Crystal & Symmetry & System & Method & Remark & Result \\
\hline
amorphous SiO2 with 4.1 OH per nm² & - & reaction O-H* + Hf(MeCp)2Me(OMe) → O-Hf(MeCp)2Me* + MeOH (Hf(MeCp)2Me(OMe) = methoxo(methyl)bis(methylcyclopentadienyl)hafnium), 1.45 nm² cell & rev-vdW-DF2//r2SCAN+rVV10 & not checked against measurements; one patch of a glass that a learned potential made; the reference surface relaxed to a lower form; the slab has a lower form & reaction energy before product desorption, relative to the separated reactants -1.04 eV; reaction energy to the fully separated products, referenced to the separated reactants -0.98 eV; reaction energy for desorption of the gaseous product 0.06 eV \\
monoclinic hafnium oxide & - & Ru_Hf defect, M_tot = 0 μ_B at q = -2, M_tot = 1 μ_B at q = -3 & DD-r2SCAN & a lower electronic state was found; one charge is never the lowest (negative U); the carrier changes its orbital on the way; one vibration describes it poorly; the host also self-traps holes; from an extrapolated curve; such barriers missed their lab check, and real ones can be far lower & classical thermal barrier for hole capture from the 1D configuration-coordinate model, starting charge state -3 1.94 eV; Marcus barrier for valence-band hole capture by the -3 charge state 1.18 eV \\
amorphous InGaZnO4 & - & In atom (bonded to 6 O; 2.75 Å from the defect) at interstitial H (charge -1; as a hydroxyl; nearest metals Zn at 2.5 Å, Ga at 2.7 Å, Zn at 2.7 Å, In at 2.8 Å and Zn at 2.8 Å) & LAK on r2SCAN geometries & such values missed their lab check, which had only other elements; a learned potential made the glass; metals trap two of the electrons, and in HSE06 such forms are almost never as stable as charge +1; includes a lasting rearrangement of the glass & C_Q (e²qQ/h) of ¹¹⁵In -275 MHz \\
adsorbate reaction SiF* + H* ⟶ HF* + Si* on the (111) surface of iridium & - & - & r2SCAN+rVV10//rev-vdW-DF2 & the same calculation in rev-vdW-DF2 missed its lab check & Ea relative to separately adsorbed reactants 2.57 eV \\
clean Mo(110) surface & - & reaction PhSH → S* + C6H5* + H* (in which further bonds part too; PhSH = benzenethiol), A = 1.12 nm², P = 10 Pa & transition-state theory on optB88-vdW//r2SCAN+rVV10 & r2SCAN+rVV10 missed its lab check on sticking probabilities; other bonds change too; with estimated vibrations & log10(r_net / s⁻¹) per site at 150 °C, competing reactions neglected 4.4; log10(r_net / s⁻¹) per site at 250 °C, competing reactions neglected 4.3; log10(r_net / s⁻¹) per site at 350 °C, competing reactions neglected 4.3; log10(r_net / s⁻¹) per site at 450 °C, competing reactions neglected 4.3 \\
H loss from cyclo[CCH2CH2CHCHCHCH2CH]* to the surface, giving cyclo[CCCH2CH2CHCHCHCH2]* + H*, on Rh(211) & - & - & rev-vdW-DF2 & - & C-H bond length in the transition state (breaking bond) 1.50 Å; absolute value of the transition-state imaginary frequency, frozen slab 690 cm^-1; net adsorbate charge at the transition state from Bader analysis -0.36 e; zero-point energy contribution to the forward activation barrier -0.12 eV \\
gaseous HfCl3(O2CH) & - & name: trichloro(formato)hafnium & ωB97M-V//ωB97X-D3(BJ) & - & Hf 5d character of the excess-electron orbital in the relaxed anion 69 %; Hf 6s character of the excess-electron orbital in the relaxed anion 20 %; fraction of the relaxed anion's excess-electron orbital outside the occupied free-atom shells 8 %; rms radius of the anion orbital holding the extra electron after geometry relaxation 1.6 Å \\
Ru(0001) slab with H adatoms in threefold fcc sites at full monolayer coverage & - & surface Ru atom (bonded to 2 H and 9 Ru, and to C of the adsorbate; 0.1 Å above the adsorbate-free surface's top heavy atom) beside intact adsorbed 3-hexyne, 0.99 nm⁻² coverage & r2SCAN ΔSCF on r2SCAN+rVV10 geometries & its lab check passed, but had no case like this; at best metastable, as a reacted form is lower; a bond of the surface opens & Fermi-referenced Ru 3d5/2 XPS binding energy calibrated to a single measured peak 279.94 eV; Ru 3d5/2 core-level shift with respect to the substrate line -0.05 eV; initial-state term of ΔEB(Ru 3d5/2) relative to the substrate line -0.09 eV; Ru 3d5/2 XPS shift due to final-state effects, measured from the substrate's own peak 0.04 eV \\
clean monoclinic ZrO2(-111) surface & - & surface Zr atom (bonded to 6 O, and to F of the adsorbate; 1.2 Å below the adsorbate-free surface's top heavy atom) beside reacted F2 (split into 2 × F (on Zr)), 0.75 nm⁻² coverage & r2SCAN ΔSCF on r2SCAN+rVV10 geometries & its lab check passed, but had no case like this; other products may be lower; less sure for a transition metal in a compound & Zr 3d5/2 core-level shift with respect to the substrate line 0.38 eV; initial-state term of ΔEB(Zr 3d5/2) relative to the substrate line 0.24 eV; Zr 3d5/2 XPS shift due to final-state effects, measured from the substrate's own peak 0.14 eV \\
NiI2 adsorbed on Si-terminated NiSi2(111) & - & - & detailed balance with unit sticking on r2SCAN+rVV10//rev-vdW-DF2 & the same calculation in rev-vdW-DF2 missed its lab check on binding energies & log10 of the desorption rate constant in s⁻¹ at 200 °C -17.1; log10 of the desorption rate constant in s⁻¹ at 300 °C -11.2; log10 of the desorption rate constant in s⁻¹ at 400 °C -7.0 \\
the reaction BHN(C(CH3)(NCH3))(CH3)* → Me-amd* + BH* on Cu(111) & - & Me-amd: N,N'-dimethylacetamidinate & optB88-vdW//rev-vdW-DF2 & not checked against measurements & reaction energy with each species adsorbed separately 0.88 eV \\
two-atom system of uncharged Be and Cd in free space & - & lowest-lying state found, unrestricted orbitals & scalar-relativistic PBE0 & unlike r2SCAN's & net number of unpaired electrons at 1.8 Å 0.00 \\
diamond cubic silicon & Fd-3m, No. 227 & vanadium interstitial, M_tot = 4 μ_B at q = +1, M_tot = 5 μ_B at q = 0 & DD-r2SCAN & the spin is unsure; this level is far from its measurements; such values missed their lab check & Franck–Condon shift dFC in charge state +1, from the geometry of charge state 0 0.03 eV; Huang–Rhys factor in charge state +1, starting from the geometry of charge state 0 0.88; effective phonon energy ħΩ in charge state +1, along the +1/0 configuration coordinate 31 meV; Franck–Condon shift dFC in charge state 0, from the geometry of charge state +1 0.03 eV; Huang–Rhys factor in charge state 0, starting from the geometry of charge state +1 0.86; effective phonon energy ħΩ in charge state 0, along the +1/0 configuration coordinate 31 meV \\
AuAl & P21/m, No. 11 & Al_i defect, in an interstitial hole, non-split, lowest formation energy among the sites found, unit cell with beta = 92 deg & r2SCAN + dilute-defect thermodynamics & not checked against measurements & Arrhenius formation energy at 300 °C at exact stoichiometry 1.96 eV; effective formation energy at 300 °C with 0.2 at.% excess Al 1.54 eV; effective formation energy at 300 °C with 0.2 at.% excess Au 2.52 eV \\
Σ11 (554)/(-1-18)[1-10] asymmetric tilt grain boundary in bcc W & - & - & RPBE & the same calculation in r2SCAN missed its lab check & specific grain boundary energy 2.527 J m-2 \\
gaseous MoCp(CO)(NO) & - & name: carbonyl(cyclopentadienyl)(nitrosyl)molybdenum & ωB97M-V without VV10//ωB97X-D3(BJ) & - & permanent electric dipole moment 4.04 D \\
B4 zinc oxide & - & (V_Zn + V_O) complex, charge +1, spin 1/2, about C1 symmetry, nucleus: Zn with 4 O at 1.93 to 2.00 Å, 2.0 Å from the atom with the most spin, the higher in isotropic coupling's size of 2 such & DD-PBE0 on HSE06 geometries & the isotropic part lacks core polarization & a_iso(⁶⁷Zn) -18.8 MHz; ⁶⁷Zn dipolar hyperfine coupling T (A∥ = a_iso + 2T) 2.47 MHz \\
4H-silicon carbide & P63mc, No. 186 & Au_C defect, polytype 4H, site C_h, q = +1, N_def = 1E20 cm^-3, T = 300 K, BTE-RTA, carrier scattering excluded & r2SCAN + T-matrix and Boltzmann transport & this method missed its lab check on dopants that give free carriers; the defect's scattering is probably a little low & cut-off frequency below which phonon modes account for 50% of the lattice heat conduction 6.8 THz; phonon mean free path at 50% cumulative thermal conductivity 56 nm \\
α-alumina & R-3c, No. 167 & (H_i + C_Al) complex, charge +1, spin 1/2, about C1 symmetry, nucleus: O with 4 Al at 1.84 to 1.97 Å, 2.55 Å from the atom with the most spin & r2SCAN on HSE06 geometries & this charge is never the stable one; in a test radical the isotropic part was over 25% off the all-electron value & isotropic hyperfine interaction with the oxygen-17 nucleus -9.88 MHz; anisotropic part b of the ¹⁷O hyperfine interaction (A∥ = a_iso + 2b) -3.41 MHz \\
amorphous Ga2O3 & - & H atom (no metal; nearest O at 2.28 and 2.31 Å) with the most spin in its sphere at interstitial H (charge 0; as unbonded H; nearest metals Ga at 2.4 Å, Ga at 2.4 Å, Ga at 2.5 Å, Ga at 2.7 Å and Ga at 3.0 Å) & LAK on r2SCAN geometries & a learned potential made the glass; this form is never the stable one in HSE06 & A_iso(¹H) 1321 MHz; ¹H hyperfine interaction along the principal axis of weakest coupling 1314 MHz; middle eigenvalue of the ¹H hyperfine matrix (ordered by magnitude) 1322 MHz; principal ¹H hyperfine coupling constant of greatest magnitude 1326 MHz \\
2H-tungsten diselenide & - & H_i defect & r2SCAN+rVV10 & - & Bader charge of the H atom in charge state +1 -0.40 e; Bader charge of the H atom in charge state 0 -0.35 e; Bader charge of the H atom in charge state -1 -0.34 e \\
an extra In atom in amorphous silicon oxycarbide with 9% C and no H & - & charge 0, mean over cells' lowest sites & PBEsol on r2SCAN geometries & not checked against measurements; the glass is a bond-switching model; charge or spin leaves the guest in some cells & formation energy with μ_In = E(bulk In) 1.85 eV; E_sol (ref. free In atom) -0.88 eV \\
OH adsorbed on bare NiSi(010), in the setting Pnma, whose b is the shortest axis & - & coverage 0.89 per nm², intact & vdW-DF2 & the thin slab distorts; the surface is metastable, as it has a lower form & shortest adsorbate–surface O–Si distance 1.68 Å \\